Computed values

- clean ruthenium (0001) surface, reaction CoCp(CO)2 → Co(C5H5)(CO)* + CO* (CoCp(CO)2 = dicarbonyl(cyclopentadienyl)cobalt) at a full inhibitor layer of bis(dimethylamino)dimethylsilane (bound by SiMe2(NMe2)2 → SiC6H17N2* + ½ H2; 1.9 per nm²), 1.57 nm² supercell, gas pressure 10 Pa: transition-state theory on optB88-vdW//r2SCAN+rVV10 (remark: not checked against measurements; from a constrained structure, not a true saddle; the inhibitors move aside, over an unknown barrier; the rate leaves out the wait in a deeper state, so may be far too fast; the top may be a constrained point on the way into the layer; with estimated vibrations) log10 of the net rate per site in s⁻¹, ignoring competing reactions (150 °C) 1.4, log10 of the net rate per site in s⁻¹, ignoring competing reactions (250 °C) 0.9, log10 of the net rate per site in s⁻¹, ignoring competing reactions (350 °C) 0.6
- amorphous Al2O3 with 7.2 OH per nm², reaction Ru(C6H6)(chd) → Ru(C6H6)* + chd (with further changes of bonds; Ru(C6H6)(chd) = (benzene)(1,3-cyclohexadiene)ruthenium), 1.11 nm² cell, gas at 10 Pa: transition-state theory on optB88-vdW//r2SCAN+rVV10 (remark: r2SCAN+rVV10 missed its lab check on sticking probabilities; a lower path may exist; crowded by its periodic images; includes a surface proton's move; one patch of a glass that a learned potential made; other bonds change too; the slab has a lower form; with estimated vibrations) log10 of the net rate per site in s⁻¹, ignoring competing reactions (150 °C) -13.5, log10 of the net rate per site in s⁻¹, ignoring competing reactions (250 °C) -11.4, log10 of the net rate per site in s⁻¹, ignoring competing reactions (350 °C) -9.9, log10 of the net rate per site in s⁻¹, ignoring competing reactions (450 °C) -8.9